Calculated properties

Crystal, System, Functional, Remark, ¹¹⁵In nuclear quadrupole coupling constant (C_Q) [MHz], EFG asymmetry parameter η
amorphous InGaZnO4 generated with a cooling rate of 3 K/ps, "In atom (with a share of the trapped electrons; neighbours O at 2.14, 2.22 and 2.39 Å; nearest metal Ga at 3.22 Å; 4.11 Å from the defect) at interstitial H (charge -1; as a hydroxyl; nearest metals Ga at 2.3 Å, Ga at 2.5 Å, In at 2.7 Å, In at 2.9 Å and Ga at 2.9 Å)", DFT-r2SCAN, "such values missed their lab check, which had only other elements; a learned potential made the glass; it may ionize in a larger cell; metals trap two of the electrons, and in HSE06 such forms are almost never as stable as charge +1; includes a lasting rearrangement of the glass; the sign means little, as η is near 1", 253, 0.90